DFT results

Calculations on Ce(HPO3)2 (#164) with HSE06 yield a calculated electronic band gap of a single layer of 3.30 eV. Calculations on Pm on In's site in InSbO4 (P21/c) with r²SCAN with HSE06 band edges yield a ZPL (e⁻ capture at q = +1) of 2.17 eV, a d_FC (electron capture, initial charge state +1) of 1.07 eV, a mean energy of the phonons coupled to electron capture by a center of charge +1 of 51 meV, a classical CC-diagram barrier to nonradiative electron trapping by a defect of charge +1 of 0.28 eV, a vertical emission energy for radiative electron capture by the +1 state of 1.10 eV and a 300 K emission peak width (FWHM) for capture of a CBM electron by the +1 charge state of 0.63 eV. Calculations on a neutral Fe vacancy in Ba2FeF6 (Cmce) (Fe-rich) with r²SCAN+U (remark: Another defect let the crystal relax to a form that is 7 meV per atom lower, so the crystal is unstable at 0 K, and these numbers are for the undistorted form) yield a formation enthalpy of 1.42 eV. Calculations on PbIn2S4(101) (#62) (outermost layer S, subsurface In, from the bulk band edges) with r²SCAN yield an IP of 6.84 eV. Calculations on In4GeSb2Te(110) (#121) (outermost layer a half-occupied layer of Sb, subsurface In, from the bulk band edges) with HSE06 yield an IP of 5.29 eV. Calculations on the (001) surface of Y2SiO4(CO3) (P-1) (ending in 2 O over O, from the bulk band edges) with r²SCAN yield an E_vac − E_CBM of 1.49 eV. Calculations on the (110) surface of AsTe (Fm-3m) (ending in half a plane of AsTe over AsTe) with r²SCAN+rVV10 yield an E_surf of 0.50 J m⁻². Calculations on a Cd vacancy in CdGeN2 (#122) (Δμ from equilibrium with the host's decomposition products) with r²SCAN with HSE06 band edges yield a defect formation energy at mid-gap of 4.30 eV. Calculations on the (011) surface of NaLiCO3 (P1) (ending in Na over O, from the bulk band edges) with r²SCAN yield an IP of 5.07 eV. Calculations on Rb on the Cd site in CsRb2CdH5 (#140) (Δμ from equilibrium with the host's decomposition products) with r²SCAN with HSE06 band edges yield a formation energy E_f of the defect with charge +3 for a Fermi level at the top of the valence band of -2.24 eV, a formation energy E_f of the defect with charge +2 for a Fermi level at the top of the valence band of -0.70 eV, a formation energy E_f of the defect with charge +1 for a Fermi level at the top of the valence band of 0.07 eV and a formation energy E_f of the defect with charge -1 for a Fermi level at the top of the valence band of 4.41 eV. With r²SCAN, we obtain for a self-localized hole in Ba3AlF9 (#62) a self-trapping energy of 1.40 eV, a trap level above the valence band edge of 3.56 eV, a structural distortion energy ΔE_dist of 2.16 eV and a barrier height for site-to-site hopping of 0.68 eV. With r²SCAN with HSE06 band edges, we obtain for a Mg substitutional on Cu in CuAuIn2S4 (#42) a (+1/0) thermodynamic transition level above the valence band edge of 1.73 eV and a (+1/0) thermodynamic transition level below the conduction band edge of 0.02 eV. Calculations on the (113) surface of CuMg9O10 (C2/m) (ending in CuMg9O10 over CuMg9O10) with r²SCAN yield a local moment on the copper atoms nearest the surface of 0.66 Bohr magnetons. Calculations on the (001) surface of AgHg2AlSe4 (I-42m) (ending in half a plane of Hg over 2 Se) with r²SCAN+rVV10 yield an E_surf of 0.25 J m⁻². Calculations on a Ni substitutional on In in Ag2InAlTe4 (#82) with r²SCAN+rVV10 with HSE06 band edges yield a (0/−1) thermodynamic transition level above the valence band edge of 0.53 eV and a (0/−1) thermodynamic transition level below the conduction band edge of 0.99 eV. With r²SCAN, we obtain for a neutral Nb vacancy in Nb4CoSi (P4/mcc) (Nb-rich) a formation energy before geometry optimization of 3.84 eV and a ΔM_tot of 0.0 Bohr magnetons. Calculations on a neutral Sr vacancy in SrVO3 (#11) (strontium chemical potential at its upper limit) with r²SCAN+U yield a ΔM_tot of -2 Bohr magnetons. Calculations on a Ni substitutional on Mg in MgAl2SiN4 (#121) with r²SCAN with HSE06 band edges yield an unpaired-electron count n_unp at a net charge of +2 of 2, an unpaired-electron count n_unp at a net charge of +1 of 3, an unpaired-electron count n_unp at a net charge of 0 of 2 and an unpaired-electron count n_unp at a net charge of -1 of 1. Calculations on Ba4LaO5(101) (#79) (outermost layer a half-occupied layer of O, subsurface Ba and O) with r²SCAN yield a vacuum work function of 2.33 eV. Calculations on a neutral Rh vacancy in B2 ScRh (#221) (rhodium chemical potential at its upper limit) with r²SCAN yield a formation enthalpy of 2.58 eV. With HSE06, we obtain for a Zr substitutional on La in Ba2LaSbO6 (#148) a (+1/−1) thermodynamic transition level above the valence band edge of 4.24 eV, a (+1/−1) thermodynamic transition level below the conduction band edge of 1.61 eV, a (−1/−3) thermodynamic transition level above the valence band edge of 4.29 eV and a (−1/−3) thermodynamic transition level below the conduction band edge of 1.57 eV. With r²SCAN, we obtain for double perovskite Ba2ZnWO6(110) (outermost layer 2 O, subsurface Ba2ZnWO2) an outward shift δz of outer O atoms with respect to mid-slab of -0.10 Å. Calculations on a dilute Al impurity in orthorhombic PdSe2 with r²SCAN+rVV10 (remark: it replaces Pd; with a chemical potential of -0.94 eV for the replaced atom) yield an E_sol relative to the pure solute element of -0.95 eV. Calculations on the (001) surface of Mo3Si4 (I4/mmm) (ending in Si over Mo) with r²SCAN yield a mean surface energy γ of 2.36 J m⁻² and an average tensile surface stress (τ_11 + τ_22)/2 of -0.3 N/m.